First-principles data

At the DFT-PBE level, Mg2Fe2SnSb (space group Pnma) shows a V/N of 19.0 Å³ per atom. At the PET-OMat-S (machine-learned potential) level, trigonal Zn$_{4}$S$_{3}$Se (space group P3m1, No. 156) (+2% biaxial strain in the (0001) plane) shows a V/N of 21.6 Å³ per atom.